DFT results

B2GP-PLYP-D3(BJ)//ωB97X-D3(BJ) gives the dissociation of MnI2 into MnI and I in the gas phase (remark: not checked against measurements) a bond dissociation energy at 0 K of 3.25 eV.
r²SCAN-D4//ωB97X-D3(BJ) predicts that the gas-phase dissociation IMe → C4H5N2 (SMILES C[N+]1=[C-][N]C=C1) + CH3 (parent molecule: 1,3-dimethylimidazol-2-ylidene) (remark: not checked against measurements) has a bond dissociation energy at 0 K of 2.86 eV.
ωB97M-V//ωB97X-D3(BJ) predicts that the gas-phase dissociation AlMe2(OAc) → AlMe2 + OAc (remark: not checked against measurements) has a bond dissociation energy at 0 K of 6.16 eV.
CCSD(T)//ωB97X-D3(BJ) predicts that the gas-phase dissociation iBu → iPr + CH2 (parent molecule: isobutyl radical) (remark: not checked against measurements) has a bond dissociation energy at 0 K of 4.09 eV.
B2GP-PLYP-D3(BJ)//ωB97X-D3(BJ) predicts that the gas-phase dissociation MoCpCl(CO) → MoCpCl + CO (remark: not checked against measurements) has a bond dissociation energy at 0 K of 1.46 eV.
B2GP-PLYP-D3(BJ)//ωB97X-D3(BJ) predicts that the gas-phase dissociation PO2F → POF + O (remark: not checked against measurements) has a bond dissociation energy at 0 K of 4.63 eV.
r²SCAN-D4//ωB97X-D3(BJ) gives the GeCl(OH) + OH dissociation channel of the isolated GeCl(OH)2 molecule (remark: not checked against measurements) a bond dissociation energy at 0 K of 2.20 eV.
CCSD(T)//ωB97X-D3(BJ) predicts that the gas-phase dissociation Zr(NEtMe) → Zr + NEtMe (remark: not checked against measurements; a ground state's spin is unsure; an atom's spin-orbit lowering may be too small) has a bond dissociation energy at 0 K of 3.61 eV.
r²SCAN-D4//ωB97X-D3(BJ) gives the MoF4 + OH dissociation channel of the isolated MoF4(OH) molecule (remark: not checked against measurements) a bond dissociation energy at 0 K of 3.59 eV.
r²SCAN-D4//ωB97X-D3(BJ) gives the gas-phase dissociation MoMe(CO)3 → MoMe(CO)2 + CO (remark: not checked against measurements) a bond dissociation energy at 0 K of 1.96 eV.
PBE0-D3(BJ)//ωB97X-D3(BJ) predicts that the dissociation of an isolated Ni(allyl) molecule into atomic nickel and an allyl radical (remark: not checked against measurements) has a bond dissociation energy at 0 K of 1.84 eV.
ωB97M-V//ωB97X-D3(BJ) predicts that the gas-phase dissociation i-C3F7OCH3 → CH3OCFCF3 + CF3 (parent molecule: heptafluoroisopropyl methyl ether) (remark: not checked against measurements) has a bond dissociation energy at 0 K of 3.83 eV.
CCSD(T)//ωB97X-D3(BJ) predicts that the gas-phase dissociation GeH3(tBu) → GeH2(tBu) + H (remark: not checked against measurements) has a bond dissociation energy at 0 K of 3.62 eV.
r²SCAN-D4//ωB97X-D3(BJ) gives the gas-phase dissociation AuCl(CNMe) → AuCl + CNMe (CNMe: methyl isocyanide) (remark: not checked against measurements) a bond dissociation energy at 0 K of 3.14 eV.
CCSD(T)//ωB97X-D3(BJ) predicts that the dissociation of CoH(CO) into Co(CO) and H in the gas phase (remark: not checked against measurements) has a bond dissociation energy at 0 K of 2.96 eV.
r²SCAN-D4//ωB97X-D3(BJ) predicts that the gas-phase dissociation ZnEt(NH2) → Zn(NH2) + C2H5 (remark: not checked against measurements) has a bond dissociation energy at 0 K of 2.73 eV.
CCSD(T)//ωB97X-D3(BJ) gives vapor-phase CF3CH=CHCF3 splitting into neutral CF3CHCCF3 and H fragments (parent molecule: (E)-1,1,1,4,4,4-hexafluoro-2-butene) (remark: not checked against measurements) a bond dissociation energy at 0 K of 4.92 eV.
ωB97M-V//ωB97X-D3(BJ) predicts that the dissociation of RuO2I2 into RuOI2 and O in the gas phase (remark: not checked against measurements; unsure, as CCSD(T) disagrees; a ground state's spin is unsure) has a bond dissociation energy at 0 K of 3.81 eV.
B2GP-PLYP-D3(BJ)//ωB97X-D3(BJ) gives the gas-phase dissociation ZnCl2(OMe2) → ZnCl(OMe2) + Cl (remark: not checked against measurements) a bond dissociation energy at 0 K of 4.59 eV.
PBE0-D3(BJ)//ωB97X-D3(BJ) gives the gas-phase dissociation SiMeBr → SiMe + Br (remark: not checked against measurements) a bond dissociation energy at 0 K of 3.84 eV.
ωB97M-V//ωB97X-D3(BJ) predicts that the dissociation of HfClBr3 into HfClBr2 and Br in the gas phase (remark: not checked against measurements) has a bond dissociation energy at 0 K of 4.44 eV.
r²SCAN-D4//ωB97X-D3(BJ) gives the gas-phase dissociation TaEtCl2 → TaCl2 + C2H5 (remark: not checked against measurements; a ground state's spin is unsure) a bond dissociation energy at 0 K of 2.74 eV.
B2GP-PLYP-D3(BJ)//ωB97X-D3(BJ) gives the dissociation of Nb(O)H into NbH and O in the gas phase (remark: not checked against measurements) a bond dissociation energy at 0 K of 7.80 eV.
B2GP-PLYP-D3(BJ)//ωB97X-D3(BJ) gives the gas-phase dissociation CH2tBu → Me2C=CH2 + CH3 (parent molecule: neopentyl radical) (remark: not checked against measurements) a bond dissociation energy at 0 K of 0.78 eV.
B2GP-PLYP-D3(BJ)//ωB97X-D3(BJ) predicts that the dissociation of ZrCl4(C2H4) into ZrCl3(C2H4) and Cl in the gas phase (remark: not checked against measurements) has a bond dissociation energy at 0 K of 4.06 eV.
r²SCAN-D4//ωB97X-D3(BJ) predicts that the gas-phase dissociation Al(OMe)2 → Al(OMe) + OCH3 (remark: not checked against measurements) has a bond dissociation energy at 0 K of 2.79 eV.
PBE0-D3(BJ)//ωB97X-D3(BJ) gives the Mo(CO)3 + PF3 dissociation channel of the isolated Mo(CO)3(PF3) molecule (remark: not checked against measurements) a bond dissociation energy at 0 K of 1.50 eV.
B2GP-PLYP-D3(BJ)//ωB97X-D3(BJ) gives the gas-phase dissociation IrF6 → IrF5 + F (remark: not checked against measurements; includes a large, rough spin-orbit shift) a bond dissociation energy at 0 K of 3.07 eV.
ωB97M-V//ωB97X-D3(BJ) gives the gas-phase dissociation VCl3I → VCl2I + Cl (remark: not checked against measurements; unsure, as CCSD(T) disagrees) a bond dissociation energy at 0 K of 2.86 eV.
PBE0-D3(BJ)//ωB97X-D3(BJ) predicts that the dissociation of H2O2 into HO2 and H in the gas phase (parent molecule: hydrogen peroxide) (remark: not checked against measurements) has a bond dissociation energy at 0 K of 3.41 eV.
r²SCAN-D4//ωB97X-D3(BJ) gives the gas-phase dissociation GaCl3(OMe2) → GaCl3 + Me2O (remark: not checked against measurements) a bond dissociation energy at 0 K of 1.05 eV.
PBE0-D3(BJ)//ωB97X-D3(BJ) predicts that the dissociation of ZnCl(OCH2CF3) into Zn(OCH2CF3) and Cl in the gas phase (remark: not checked against measurements) has a bond dissociation energy at 0 K of 4.38 eV.